DFT results

formula & symmetry & case & experiment & method & remark & result \\
\hline
the gas-phase dissociation Al(vinyl)Cl2 → Al(vinyl)Cl + Cl & - & - & - & PBE0-D3(BJ)//ωB97X-D3(BJ) & not checked against measurements & bond dissociation energy at 0 K 4.99 eV \\
amorphous SiCN:H with a hydrogen content of 39 at.% (simulation cell Si$_{36}$N$_{22}$C$_{28}$H$_{54}$) & - & reaction Si-C + H2O → Si-OH + H-C of one molecule with one Si-C bond, 3 typical bonds, averaged & - & rev-vdW-DF2 on r2SCAN+rVV10 geometries & the same calculation in r2SCAN+rVV10 missed its lab check on reaction energies; the glass is a bond-switching model & net reaction energy E$_{rxn}$ (reference: molecule in vacuum and empty glass matrix, negative values favorable) 0.63 eV \\
bcc W(110)/melt-quenched W$_{2}$B/bcc W(110) junction with a W$_{2}$B thickness of about 10 Å & - & lowest-energy of 3 small samples, layers listed bottom to top, close-packed rows parallel & - & r2SCAN + Landauer transport & this method missed its lab check on sharp joins of pure metals; a learned potential made the glass; the film has reacted with the leads & ASR (area-specific resistance) 3.05 fΩ m²; mean probability of electron backscattering at the interface 71.0 %; Landauer G/A 0.2325 ×10¹⁵ S/m² \\
intermetallic CaIrIn$_{4}$ & Pmma & r²SCAN geometry, b < c < a setting & - & hybrid DFT (HSE06) & - & ρ₀λ product along a (constant mean free path approximation) 41.3 ×10⁻¹⁶ Ω m²; product of bulk resistivity and electron mean free path for current along b, with constant mean free path 20.4 ×10⁻¹⁶ Ω m²; product of bulk resistivity and electron mean free path for current along c, with constant mean free path 37.0 ×10⁻¹⁶ Ω m²; resistivity × mean free path (constant MFP, based on direction-averaged conductivity) 29.9 ×10⁻¹⁶ Ω m² \\
one Rh atom on free-standing single-layer 1T-PtSe$_{2}$ with one Pt atom removed & - & - & - & rev-vdW-DF2 on r2SCAN+rVV10 geometries & not checked against measurements; may not be converged; a trap on the path costs more to leave; from below, a trap on the path costs more to leave; leaving the opening costs more & crossing barrier from the upper face to the lower face, with the landed adatom as initial state 0.02 eV; ΔE‡ for upward passage through the sheet, relative to the landing site on the lower face 2.85 eV \\
lithium tantalate (LiTaO$_{3}$) & R3c & LiNbO$_{3}$-type phase, stretched in the [0001] direction under uniaxial stress conditions & - & HSE06 on r2SCAN geometries & past the first instability in r2SCAN; on a coarse k-mesh that may miss the band edges & band-gap energy at the highest point of the r2SCAN stress–strain curve 5.43 eV \\
CH$_{3}$C(CH$_{2}$)CH$_{3}$ on Mo(321) & - & - & - & RPBE//rev-vdW-DF2 & the same calculation in rev-vdW-DF2 missed its lab check & chemisorption or physisorption energy (negative if bound) -0.79 eV; reaction energy of formation from gaseous CH$_{4}$ and gaseous H$_{2}$ 2.88 eV \\
aluminum (Al) & Fm$\bar{3}$m & (243) surface, vicinal to (111), no surface reconstruction & Al (fcc, Fm-3m): mean surface energy = 1.14 J/m² & RPBE on rescaled PBEsol geometries & not checked against measurements & surface energy σ 0.87 J/m^2 \\
OH adsorbed on bare NiAl(110) & - & coverage 1.08 per nm², intact & - & rev-vdW-DF2 & the same calculation in r2SCAN+rVV10 missed its lab check & E$_{slab}$+ads − E$_{slab}$ − E$_{ads}$,free -3.82 eV \\
scandium trialuminide (Al$_{3}$Sc) & Pm$\bar{3}$m & isolated 1.89 nm thick (111) slab, 8 ML thick & - & PBEsol on rescaled r2SCAN geometries & not checked against measurements & per-atom excess energy E$_{exc}$ vs. bulk (0 K) 0.157 eV per atom; energy relative to bulk, normalised to the nominal surface area (T = 0 K) 1.40 J/m^2 \\
gaseous ZrCl3⁻ & - & singlet, anion of: zirconium trichloride & - & ωB97X-D3(BJ) & a ground state's spin is unsure & Hirshfeld partial charge on zirconium 0.01 e; partial charge per Cl atom (Hirshfeld) -0.34 e \\
freestanding (011)-oriented monoclinic ZrO$_{2}$ (P21/c) thin film with a thickness of 10 cation layers & - & unpassivated & - & r2SCAN+rVV10 & not checked against measurements & mean bond length of surface oxygen with 2 cation neighbours 1.98 Å; ⟨q$_{Bader}$⟩ of surface O_2c -1.21 e; mean bond length of surface oxygen with 3 cation neighbours 2.14 Å; ⟨q$_{Bader}$⟩ of surface O_3c -1.33 e \\
the gas-phase reaction Ru(dmbd)(CO)2 + Si(NH2)(OSiH3)3 → RuH(NHSi(OSiH3)3)(dmbd)(CO)2 & - & second reactant: a molecular model of an amino group on oxide; surface modeled: silicon oxynitride; dmbd: 2,3-dimethylbutadiene & - & transition-state theory with Eckart tunneling on r2SCAN-D4//ωB97X-D3(BJ) & not checked against measurements & log₁₀[k$_{∞}$(100 °C)/(cm³ molec⁻¹ s⁻¹)] -25.9; log₁₀[k$_{∞}$(200 °C)/(cm³ molec⁻¹ s⁻¹)] -24.3; log₁₀[k$_{∞}$(300 °C)/(cm³ molec⁻¹ s⁻¹)] -23.2; log₁₀[k$_{∞}$(400 °C)/(cm³ molec⁻¹ s⁻¹)] -22.3 \\
wurtzite aluminum nitride & - & $\mathrm{Ca_{Al}}$, lowest-energy structure taken separately for each charge & - & hybrid DFT (HSE06) & not checked against measurements & (+1/0) donor level above the valence band 0.48 eV; shift per unit pressure of the (+1/0) defect level measured from the valence band edge, E$_{T}$ − E$_{V}$ -2 meV/GPa; pressure coefficient of the depth of the (+1/0) charge transition level below the conduction band edge 45 meV/GPa \\
native copper oxide modeled as Cu$_{2}$O(100) with 5.6 bridging OH nm⁻² & - & reaction Ru(EtCp)2 → C14H17Ru* + H* (by C-H scission, and then H2O leaves to the gas; Ru(EtCp)2 = bis(ethylcyclopentadienyl)ruthenium) at a full inhibitor layer of acetic acid (bound by AcOH + OH* → C2H3O2* + H2O; 5.6 per nm²), less one molecule per cell,, 1.43 nm² surface unit cell, gas-phase pressure of 10 Pa & - & transition-state theory on rev-vdW-DF2//r2SCAN+rVV10 & not checked against measurements; with estimated vibrations & log10(net TOF / s⁻¹) at 150 °C, without competing reactions -17.8; log10(net TOF / s⁻¹) at 250 °C, without competing reactions -14.3; log10(net TOF / s⁻¹) at 350 °C, without competing reactions -12.1 \\
vapor-phase ligand metathesis of ZrCl$_{4}$ with AlH$_{3}$ giving ZrHCl$_{3}$ and AlH$_{2}$Cl & - & - & - & ωB97X-D3(BJ) & - & r(Zr–H) for the bond formed in the first product 1.82 Å; first-product Mayer bond order for the newly created Zr–H bond 0.98; q$_{Hirshfeld}$(Zr) in product 1 0.64 e; newly formed Al–Cl bond distance in product 2 2.10 Å; Al–Cl Mayer bond order in the second product (new bond) 1.18; q(Al) (Hirshfeld, second product) 0.52 e \\